DFT results

compound; symmetry; system; theory; remark; result
Mo_Al defect near the interface between amorphous Al2O3 and the amorphous InGaZnO4 beneath it; -; 0.6 Å into the amorphous Al2O3 from interface 2, at a site bonded to 4 O, Fermi level at the VBM of amorphous InGaZnO4, against bcc Mo and fcc Al; HSE06; "one site in one model; not converged with the cell's size; a hybrid's energy for a metal is a doubtful reference; not checked against measurements"; formation energy of the defect with charge q = +1 1.95 eV
otherwise hydrogen-terminated Si(110) surface; -; reaction AsH2C(CH3)3(g) → AsHC(CH3)3* + H* (dissociative adsorption) at two top atoms that face each other across a trough (bare Si and bare Si), 1.25 nm² supercell; RPBE//r2SCAN+rVV10; not checked against measurements; energy of the product relative to the separated reactants -1.76 eV
•N≡Ga3 dangling bond with an added F, near the interface of SiO2 on polar-face Al0.25Ga0.75N; -; in the Al0.25Ga0.75N, 1.1 Å away from interface 2 with SiO2, nitrogen face (000-1); r²SCAN; "one site in one model; the site was built around H, so may be tight; a lower structure may be missing; the passivant doesn't stay bonded at the defect; the defect moves or rebonds away from this site; not checked against measurements"; "E_b(F) at constant q = -1 (vs. free F atom, E_b > 0 means bound) 2.44 eV; binding energy with respect to free atomic fluorine for a mid-gap Fermi level in Al0.25Ga0.75N (positive means favourable) 2.40 eV; binding energy relative to an isolated F atom with the Fermi level at the conduction band minimum of Al0.25Ga0.75N (positive = bound) 3.37 eV"
monoclinic HfO2; P21/c; Sc on Hf's site next to W on Hf's site, in its lowest form at each charge; r²SCAN; "the supercell may bias an open shell's anisotropy; not checked against measurements"; "dE_f/dε_∥ ((001) biaxial strain, tension positive, charge state -1, E_F = E_VBM) 8 meV/%; slope of defect formation energy vs. tensile strain, uniaxial stress along [100], charge -1, Fermi level at the valence band edge -37 meV/%"
amorphous SiO2 with an orthorhombic Hf0.5Zr0.5O2(100) overlayer; -; "O atom (bonded to 2 Zr at 2.08 to 2.41 Å and 2 Hf at 2.16 to 2.30 Å; 2.3 Å from the defect's centre; 5.2 Å into the orthorhombic Hf0.5Zr0.5O2 from the interface) at an O vacancy (charge +2; 4.5 Å into the orthorhombic Hf0.5Zr0.5O2 from the interface) in a stack"; PBEsol ΔSCF on HSE06 geometries; "atoms' shifts narrowly missed their lab check; one small model of the interface; the alloy is an ordered stand-in; includes a wider rearrangement of the stack"; "ΔE_B(O 1s) relative to the mean defect-free o-Hf0.5Zr0.5O2 line 0.76 eV; initial-state part of the O 1s CLS referenced to the defect-free o-Hf0.5Zr0.5O2 mean line 0.83 eV; O 1s final-state shift relative to the mean line of the defect-free orthorhombic Hf0.5Zr0.5O2 interior -0.07 eV"
reaction Co(iPr-amd)2* → Co(CH3CH(CH2)NC(CH3)NCH(CH3)CH3)(iPr-amd)* + H* on Co/Si-terminated CoSi(100) precovered with 14.1 Si per nm²; -; 1.56 nm² cell, iPr-amd: N,N'-diisopropylacetamidinate; rev-vdW-DF2; "this method missed its lab check on clean surfaces' barriers; the surface itself rearranges; DFT didn't follow the whole path"; "transition-state energy relative to the adsorbed reactant 2.10 eV; transition-state energy relative to the gas-phase reactant -0.16 eV"
the reaction HCOOH* → HCO* + OH* on Ru(0001) precovered with 3.1 Me-amd per nm²; -; 1.59 nm² cell, Me-amd: N,N'-dimethylacetamidinate; rev-vdW-DF2; this method missed its lab check on clean surfaces' barriers; transition-state energy relative to the adsorbed reactant 0.48 eV
a bilayer of HfSSe (Se-Hf-S from the bottom) on HfS2 midway between AbC AbC and AbC BcA stacking; -; sites lettered from the bottom, anions in capitals, strained to a common lattice; HSE06-D3(BJ) on r2SCAN+rVV10 geometries; not checked against measurements; change in electrostatic potential from the bottom vacuum to the top vacuum 26.4 mV